With HSE, we obtain for a substitutional gallium impurity at the aluminum site (Ga(Al)) in a sheet of AlAsSiS (1 in 12) a calculated widest DOS gap near the Fermi level EF of 2.506 eV and a calculated energy gap between occupied and unoccupied states of 2.506 eV.

With rev-vdW-DF2, we obtain for a substitutional iodine impurity at the selenium site (I(Se)) in W3NbS7Se (space group P3m1) (1 in 4) a D(E) averaged from about 0.4 eV below to about 0.4 eV above EF of 0.184 states/eV per atom.

Calculations on a substitutional ruthenium impurity at the iron site (Ru(Fe)) in FeSr2O3F (space group I4mm) (1 in 4) with r²SCAN yield a net spin magnetisation per cell of 4 Bohr magnetons and a highest spin magnetic moment among all atomic sites of 3.805 Bohr magnetons.

With LAK, we obtain for Cs2Na2Tl2BiSb (space group Pm) (remark: doubtful: it includes the strain energy of another functional's geometry) an energy of mixing ΔE_mix (reference states: CsNaTlBi and CsNaTlSb, both in space group R3m) of 0.828 meV/atom.

Calculations on the (110) surface plane of double perovskite barium holmium niobate (5.9 Å film) with GGA-PBEsol yield an ionization potential of 4.33 eV.

With PET-OMAD-S (machine-learned potential), we obtain for a substitutional zirconium impurity at the tantalum site (Zr(Ta)) (site 3 of 3) in VTiTa3C5 (space group R3m) (1 in 12) a substitution energy of -0.49 eV.

Calculations on YTiNbIr2 (space group I-4m2) with GGA-PBEsol yield a volume per atom of 19.4 Å3/atom.

With PBEsol+SOC, we obtain for Zn3NiFeV (space group I4/mmm) (remark: doubtful) a magnetic moment of 0.44 μ_B/atom.

Calculations on the (100) surface plane of BiZr (space group P4/nmm) (11.9 Å film) with rMS-RPBEl yield a workfunction of 3.76 eV.

Calculations on Zn substituting for Ga in Pd5GaP (space group P4/mmm) (1 in 4) with r2SCAN+D3(BJ)+SOC yield a D(E) averaged from about 0.4 eV below to about 0.4 eV above EF of 0.204 states/eV per atom.

With GGA-PBEsol, we obtain for the (0001) surface plane of Nb5Ta2 (space group R-3m) (19.9 Å film) a D(E) averaged from about 0.2 eV below to about 0.2 eV above EF of 1.284 states/eV per atom.

With DD-RSH-CAM, we obtain for Ge substituting for As in InAl2P2As (space group P63mc) (1 in 8) a calculated energy gap between occupied and unoccupied states of 0.000 eV.

With HSE, we obtain for a substitutional cadmium impurity at the aluminum site (Cd(Al)) (site 1 of 3) in Al6CuRu7 (space group P4/mmm) (8.33% Cd) a D(E) averaged from about 0.4 eV below to about 0.4 eV above EF of 0.700 states/eV per atom.

With GGA-PBEsol, we obtain for Fe5Si (space group Cmmm) a formation enthalpy of -0.22 eV per atom.

Calculations on the (001) surface of SrV2O6 (space group C2/c) (8.4 Å film) with HSE yield a calculated E_gap of 4.31 eV.

With HSE, we obtain for Cd2CsBO3Cl2 (space group R32) a calculated E_gap of 4.10 eV.